Compound, Space group, System, Theory, Result, experiment
Pm30MgN30S, R-3, -, r2SCAN meta-GGA, density 7.75 g/cm³; energy above competing phases 33 meV/atom, -
TaSn2, Fddd, -, DFT (PBEsol), density 10.60 g/cm³; energy above competing phases -41 meV/atom; states at Fermi level 0.54 per eV per atom, -
tantalum carbide Ta3C2, P63mc, -, r2SCAN meta-GGA, density 14.76 g/cm³; energy above competing phases 50 meV/atom; cohesive energy 8.48 eV/atom; states at Fermi level 0.36 per eV per atom, -
nickel ruthenium aluminum telluride Ni11Ru11Al20Te2, P-4m2, -, r2SCAN meta-GGA, density 7.09 g/cm³; cohesive energy 5.17 eV/atom; states at Fermi level 0.242 per eV per atom, -
Tb-Ni-Sn compound TbNiSn, Pnma, -, r2SCAN meta-GGA, density 9.18 g/cm³; energy above competing phases -40 meV/atom; states at Fermi level 0.56 per eV per atom, -
NaCrF6, Pnma, -, r2SCAN+U+rVV10, density 3.11 g/cm³; energy above competing phases -35 meV/atom, -
SbTe2F6, P-1, -, r2SCAN+rVV10, density 4.90 g/cm³; energy above competing phases 54 meV/atom; cohesive energy 3.47 eV/atom, -
ordered Cd0.25Zn0.75Te, P-43m, -, r2SCAN+rVV10, density 5.73 g/cm³; energy above competing phases 11 meV/atom; cohesive energy 2.57 eV/atom, -
hafnium tantalum carbide Hf2TaC3, C2/m, -, r2SCAN meta-GGA, density 13.28 g/cm³; energy above competing phases -2 meV/atom; cohesive energy 8.25 eV/atom; states at Fermi level 0.21 per eV per atom, -
cadmium palladium hafnium oxide CdPdHf2O7, Cmcm, -, r2SCAN+rVV10, density 9.06 g/cm³; cohesive energy 6.04 eV/atom, -
YB2C2, Pbam, -, r2SCAN meta-GGA, density 4.25 g/cm³; cohesive energy 6.85 eV/atom; states at Fermi level 0.192 per eV per atom, -
PdSc32Se32S15, Cm, -, r2SCANh, density 4.08 g/cm³, -
magnesium gallium sulfide Mg11Ga18S36, P1, -, r2SCAN meta-GGA, density 2.93 g/cm³; energy above competing phases 52 meV/atom; cohesive energy 3.78 eV/atom, -
fcc La, Fm-3m, -, r2SCAN+rVV10, density 6.48 g/cm³; energy above competing phases 10 meV/atom; cohesive energy 4.22 eV/atom; states at Fermi level 1.87 per eV per atom, "density = 6.19 g/cm³ (β, fcc); La (P63/mmc): cohesive energy = 103 kcal/mol"
silver telluride Ag2Te, Fd-3m, -, r2SCAN+rVV10, density 7.62 g/cm³; energy above competing phases 165 meV/atom; cohesive energy 2.86 eV/atom; states at Fermi level 0.15 per eV per atom, "Ag2Te (P21/c): cohesive energy = 2.82 eV per atom (heats of formation); Ag2Te (hessite, P21/c): density = 8.5 g/cm³"
ZrAs2, Pnma, -, r2SCAN meta-GGA, density 6.95 g/cm³; energy above competing phases -72 meV/atom; cohesive energy 4.76 eV/atom; states at Fermi level 0.12 per eV per atom, -
calcium copper gallium phosphide Ca2CuGa2P3, P-6m2, -, r2SCAN meta-GGA, density 3.88 g/cm³; energy above competing phases 9 meV/atom; cohesive energy 3.86 eV/atom, -
titanium tantalum nitride Ti5Ta2N8, R-3m, -, r2SCAN meta-GGA, density 8.06 g/cm³; cohesive energy 6.74 eV/atom; states at Fermi level 0.388 per eV per atom, -
Ti-Mo-Ga compound Ti2Mo4Ga, Pnma, without spin polarization, r2SCAN meta-GGA, density 8.40 g/cm³; cohesive energy 5.03 eV/atom; states at Fermi level 0.808 per eV per atom, -
TlFe7Sc15GeS32, Cm, -, r2SCAN meta-GGA, density 3.34 g/cm³; energy above competing phases 63 meV/atom; cohesive energy 5.04 eV/atom, -
PrLuO2I2, P4mm, -, r2SCAN meta-GGA, density 6.58 g/cm³; energy above competing phases 31 meV/atom, -
calcium gallium tantalum oxide Ca2GaTaO6, P21/c, -, r2SCAN meta-GGA, density 6.18 g/cm³; energy above competing phases -18 meV/atom; cohesive energy 6.25 eV/atom, -
La3CuO2S3, Pnma, -, r2SCAN meta-GGA, density 5.81 g/cm³; energy above competing phases -13 meV/atom; cohesive energy 6.05 eV/atom, -
Ca2MoRe2O12, C2/c, -, r2SCAN meta-GGA, density 5.07 g/cm³; energy above competing phases 25 meV/atom; cohesive energy 5.82 eV/atom, -